| compound | space group | system | theory | E_strained − E_unstrained [meV per atom] | average in-plane stress (tensile positive) [GPa] |
|---|---|---|---|---|---|
| AlBNAs | R3m | biaxial ε_∥ = +0.8%, (10-10) plane | DFT (PBEsol) | 1.718 | 2.828 |